Computed values

| formula | case | theory | remark | result |
|---|---|---|---|---|
| Σ33 (714)[11-2] symmetric tilt grain boundary in bcc W | - | LAK + Landauer transport | the same calculation in r2SCAN missed its lab check | specific resistance 1.62 fΩ m²; mean electron reflection probability 54.3 %; Landauer conductance per area 0.3363 ×10¹⁵ S/m² |
| hydroxylated ZrO2(-111) in the monoclinic phase, with 4.5 bridging OH/nm² | reaction O-H* + Ru(tmm)(CO)3 → O-Ru(CO)3(tmm·H)* (Ru(tmm)(CO)3 = tricarbonyl(trimethylenemethane)ruthenium) at a full inhibitor layer of trimethoxy(propyl)silane (bound by Si(nPr)(OMe)3 + H* → SiC5H13O2* + CH4O; 2.3 per nm²), less one molecule per cell,, 1.33 nm² cell, gas at 10 Pa | transition-state theory on optB88-vdW//r²SCAN+rVV10 | not checked against measurements; from a constrained structure, not a true saddle; the product can fall back, so it assumes a further step that takes 1 s; the true top may be higher; with estimated vibrations | log10 of the net rate per site in s⁻¹, ignoring competing reactions (150 °C) -8.6; log10 of the net rate per site in s⁻¹, ignoring competing reactions (250 °C) -8.4; log10 of the net rate per site in s⁻¹, ignoring competing reactions (350 °C) -9.1 |
| splitting of chemisorbed CH2 into adsorbed CH and a hydrogen adatom on Al-terminated θ-CuAl2(001) | - | r²SCAN+rVV10//rev-vdW-DF2 | not checked against measurements | reaction energy (each species adsorbed separately) 0.57 eV |
| H-terminated Si(111) (one H per surface Si atom) | etch step (*Si)GeF3 + H2O(g) → *SiH + GeF3(OH)(g) (H2O breaking the last Ge-Si back bond), 1.15 nm² cell | HSE06-D3(BJ)//r²SCAN+rVV10 with a CCSD(T) cluster correction | not checked against measurements | adsorption energy before reaction (negative if bound) -0.23 eV; reaction energy (from the separated reactants to the separated products) 0.47 eV; reaction energy (from the separated reactants to the adsorbed products, before desorption) 0.20 eV; desorption energy of the gaseous product 0.27 eV |
| amorphous In-Ga-Zn-O (In:Ga:Zn = 2:3:1) | O atom (neighbours Ga at 1.90 Å (which has 3 O), Ga at 1.96 Å (5 O), In at 2.13 Å (5 O); 2.66 Å from the defect) at an O vacancy holding two H (charge +1; as H2; the missing O was bonded to 1 In, 2 Ga and 1 Zn; nearest metals Ga at 2.1 Å, Ga at 2.3 Å, In at 2.4 Å, Zn at 2.8 Å and Ga at 3.4 Å) | HSE06 on r²SCAN geometries | a learned potential made the glass; this form is never the stable one in HSE06 | net s spin on the atom (in its PAW sphere) 0.006 electrons; net p spin on the atom (in its PAW sphere) 0.047 electrons |
| P segregated to the Σ3(110) twist grain boundary of bcc Mo | one solute atom per 0.84 nm² | RPBE | the same calculation in r2SCAN missed its lab check | segregation energy from a substitutional site in bulk Mo (negative if bound) (most stable site) -0.41 eV |
| H interstitial in 4:1:1 (In:Ga:Zn) amorphous In-Ga-Zn oxide | mean over O sites bonded to 4 In | DFT-r2SCAN | a learned potential made the glass; not checked against measurements | energy relative to the average O site (charge +1) 0.14 eV |
| clean (0001) facet of Ru | reaction Ru(EtCp)2 → C14H17Ru* + H* (by C-H scission; Ru(EtCp)2 = bis(ethylcyclopentadienyl)ruthenium), 1.01 nm² cell | rev-vdW-DF2//r²SCAN+rVV10 | not checked against measurements | reaction energy (from the separated reactants to the adsorbed products, with the surface annealed) -2.42 eV |
| Σ3 (55-1)/(117)[1-10] asymmetric tilt grain boundary in fcc Al | - | RPBE | the same calculation in r2SCAN missed its lab check | grain boundary energy 0.298 J/m² |
| additional magnesium atom in the amorphous In2O3 matrix | charge +2, Fermi level at mid-gap, mean over cells' lowest sites | HSE06 on r²SCAN geometries | not checked against measurements; a learned potential made the glass | solution energy (against a free Mg atom) -7.18 eV |
| Gd-doped wurtzite Al0.83Sc0.17N with Gd on 16.7% of cation sites | stress-free, one quasi-random Al32Sc8Gd8N48 cell, lowest unconstrained path found for polarization reversal in 48 formula units | HSE06 on r²SCAN+rVV10 geometries | not checked against measurements | switching barrier 38.3 meV per formula unit |
| bare β-Si3N4 (0001) surface | surface N atom (bonded to 2 Si, and to Zn of the adsorbate; 0.2 Å below the adsorbate-free surface's top heavy atom; N-Si 1.63 to 1.74 Å, N-adsorbate Zn 2.17 Å) beside reacted ZnEt2 (split into C2H5Zn (on N and Si) and C2H5 (on Si)), coverage 0.67 per nm² | HSE06 ΔSCF on r²SCAN+rVV10 geometries | its lab check passed, but had no case like this; the surface is metastable, as it has a lower form; other products may be lower | core-level N 1s binding energy (from the vacuum level of the adsorbate-free surface, calibrated to one measured line) 402.87 eV; core-level N 1s binding-energy shift (relative to the substrate's own line) 0.21 eV |